Computed values

An In atom (with a share of the trapped electrons; neighbours O at 2.13, 2.18, 2.22 and 2.23 Å; nearest metal Ga at 2.63 Å; 2.56 Å from the defect) at interstitial H (charge -1; as a hydroxyl; nearest metals Zn at 2.3 Å, Ga at 2.3 Å, In at 2.6 Å, Ga at 2.7 Å and Ga at 3.2 Å) in non-crystalline InGaZnO4 was studied in LAK on r²SCAN geometries (remark: such values missed their lab check, which had only other elements; a learned potential made the glass; it may ionize in a larger cell; metals trap two of the electrons, and in HSE06 such forms are almost never as stable as charge +1; includes a lasting rearrangement of the glass; the sign means little, as η is near 1), where its quadrupole coupling constant C_Q of ¹¹⁵In equals 218 MHz and its quadrupole asymmetry parameter η equals 0.90.